Computed values

| compound | system | functional | remark | infrared intensity (per cell, field normal to the surface) [km/mol] |
|---|---|---|---|---|
| a-SiO2 terminated by OH at an areal density of 4.1 nm⁻² | band of the twist of CH2 bonded to C and N (mixed with the umbrella of CH3 bonded to C; the higher in wavenumber of 2 such; one mode per cell) at the reacting site after the step O-H* + SiMe3(NEt2) → O-SiMe2(NEt2)* + CH4, 1.5 nm² cell | r2SCAN+rVV10 | not checked against measurements; one small patch, and a learned potential made the glass; the product may have lower forms | 0.0 |